DFT results

| compound | space group | case | method | remark | result | measured |
|---|---|---|---|---|---|---|
| Ba4Ta25O40 | P2/m | - | r2SCAN | - | mass per unit volume 10.61 g/cm³; E_compound − E_competing phases 28 meV/atom; crystal binding energy relative to isolated atoms 7.37 eV per atom; Fermi-level density of states 0.15 per eV per atom | - |
| HgBeTe2 | I-42d | - | a thermal average over PBEsol's bands (fitted to HSE06's, with spin-orbit coupling) | - | m*_cond (electrons, HSE06 bands) 0.195 m_e | - |
| YbNi2 | Fd-3m | - | r2SCAN | - | mass per unit volume 11.01 g/cm³; E_compound − E_competing phases -35 meV/atom; crystal binding energy relative to isolated atoms 4.09 eV per atom; Fermi-level density of states 1.66 per eV per atom | - |
| ScPt2Si | Pnma | - | r2SCAN | - | mass per unit volume 12.00 g/cm³; E_compound − E_competing phases 15 meV/atom; crystal binding energy relative to isolated atoms 6.21 eV per atom; Fermi-level density of states 0.34 per eV per atom | - |
| Ti4GaC2 | Cmcm | (001) slab | r²SCAN+rVV10 | - | surface energy γ 2.41 J/m² | - |
| Sr2Nb5O9 | P4/mmm | - | r2SCAN | - | mass per unit volume 6.28 g/cm³; E_compound − E_competing phases 17 meV/atom; crystal binding energy relative to isolated atoms 6.62 eV per atom; Fermi-level density of states 0.15 per eV per atom | - |
| Ba2ZnMoO6 | Fm-3m | - | r²SCAN+rVV10 | - | volume 13.2 Å³/atom | - |
| Sc6AsS3 | C2/m | spin-orbit: if heavy | r2SCAN | - | phonon-limited resistivity at 300 K along the most conductive direction (r2SCAN, with any spin-orbit correction) 27.92 uOhm cm; resistivity anisotropy ρ_max/ρ_min (r2SCAN, with any spin-orbit correction) 1.77; phonon contribution to the resistivity at 77 K from Ziman's formula with the r2SCAN functional and any spin-orbit coupling (SOC) correction 4.33 uOhm cm; phonon-limited TCR at 300 K (r2SCAN, including any SOC correction) 0.379 % per K; Drude momentum relaxation time of electrons at 300 K in r2SCAN, with any spin-orbit coupling correction included 22.8 fs; Drude plasma frequency from r2SCAN, SOC-corrected where applicable 2.50 eV | - |
| BaAg2SnS4 | I222 | - | DD-RSH-CAM with spin-orbit coupling | - | offset of the lowest direct gap above the band gap calculated with DD-RSH-CAM 0.63 eV | - |
| Fe3Ge | Pm-3m | - | r²SCAN+rVV10 | - | magnetization M 1.94 μB/atom | saturation moment per atom 1.65 μB (cubic) |
| Zr2Zn2Al | I4/mmm | - | r2SCAN | - | square root of the Fermi-surface average of v_F² 4.84 10⁵ m/s; ħω_p,a 4.85 eV; plasma frequency along the b axis 4.85 eV; plasma energy along the c direction 2.66 eV | - |
| ScIr3B2 | P-62m | - | r2SCAN | - | volume 12.8 Å³/atom | - |
| Mg2InSbN4 | Pmn21 | - | r2SCAN | - | mass per unit volume 5.09 g/cm³; E_compound − E_competing phases 7 meV/atom; crystal binding energy relative to isolated atoms 3.89 eV per atom | - |
| CsFeF3 | C2/c | - | r²SCAN+U | - | calculated smallest valence-to-conduction band separation at the same k-point 3.38 eV | - |
| Fe4Pt | I4/m | - | r²SCAN, from the optical spectrum | - | free-carrier plasma energy 5.87 eV | - |
| In2Ga4O9 | P-3c1 | - | r2SCAN | - | formation energy -1.96 eV per atom | - |
| monoclinic strontium zinc tungstate | - | - | HSE06 | - | calculated smallest valence-to-conduction band separation at the same k-point 4.78 eV; calculated electronic band gap Eg with SOC included 4.50 eV | - |
| Na2InAlTe4 | I-4 | - | HSEsol | - | calculated smallest valence-to-conduction band separation at the same k-point 2.57 eV; mass per unit volume 4.12 g/cm³ | - |
| ZrMn6Ga2Sn4 | P6/mmm | - | r2SCAN | - | shear modulus μ 57 GPa; elastic modulus (E) 139 GPa | - |
| GaNbI8 | C2/m | - | r²SCAN+U | - | K0 6 GPa | - |
| Mn4Al11 | P-1 | - | r²SCAN, from the optical spectrum | - | free-carrier plasma energy 2.45 eV | - |
| DyRh2Si2 | P4/nmm | - | r2SCAN | 4f moments left out | magnetization M 0.00 μB/atom | - |
| Fe2Co3Ga | P-3m1 | (0001) slab | r2SCAN | - | surface energy γ 2.52 J/m² | - |
| ScSbTe3 | Pnma | - | r²SCAN+rVV10 with the gap of HSE06, with independent particles | - | film extinction coefficient at 193 nm 1.43; thin-film refractive index (n) at λ = 193 nm 1.22 | - |
| Dy5AuTl4 | P4/mmm | - | r2SCAN | 4f moments left out; the magnetic order is undecided | maximum on-site magnetic moment 0.11 μ_B; μ_0M_s 0.02 T; abs((N_↑ − N_↓)/(N_↑ + N_↓)) at EF 0.00 %; FM stabilisation energy against the most favourable competing order 1 meV per magnetic atom | - |
| full-Heusler Co2MnSi | - | (331) slab | r2SCAN | - | work function Φ 4.34 eV | - |
| Sc2Fe2Si2C | C2/m | - | r2SCAN | - | mass per unit volume 4.71 g/cm³; E_compound − E_competing phases -11 meV/atom; crystal binding energy relative to isolated atoms 5.49 eV per atom; Fermi-level density of states 0.36 per eV per atom | - |
| LuMoSi | Pnma | - | r2SCAN | - | magnetization M 0.00 μB/atom | - |
| molybdenum sesquioxide | R-3c | - | r²SCAN+U | - | mass per unit volume 6.62 g/cm³; E_compound − E_competing phases -79 meV/atom | - |
| Na2Ti6O13 | C2/m | temperature: 300, mass of: Na, mass: 1.0 | Boltzmann equation in r²SCAN, with Na's mass set to 1 | - | coherence fraction κC/(κP + κC) at 300 K from r2SCAN BTE calculations with one element's mass modified 28.72 %; four-phonon contribution to the total scattering rate of heat-carrying phonons at 300 K with one element's mass modified (BTE, r2SCAN) 17.3 %; phonon MFP at 50% κL accumulation at 300 K from the r2SCAN BTE with the atomic mass of one element modified 11.0 nm; lattice thermal conductivity along the a axis at 300 K from the Boltzmann transport equation in r2SCAN with the atomic mass of one element changed 2.05 W/(m·K); κL along b at 300 K (r2SCAN, phonon BTE, modified mass for one element) 3.67 W/(m·K); lattice thermal conductivity along the c axis at 300 K (BTE, r2SCAN, one element's mass modified) 3.97 W/(m·K) | - |
| TaCo3Ga2 | P-3m1 | - | r2SCAN | - | ratio of the second-largest to the largest principal plasma energy 0.87; integrated solar absorptance A_sol of an optically flat surface 49 %; visible light transmittance of a film 10 nm thick 21 %; LSPR quality factor −ε′/ε″ (λ = 633 nm) 0.00; optical reflectance for 633 nm light 50 %; reflectance contrast between polarisations at 633 nm 2 points | - |
| Hf3NiO | Cmcm | - | r2SCAN | - | magnetization M 0.00 μB/atom | - |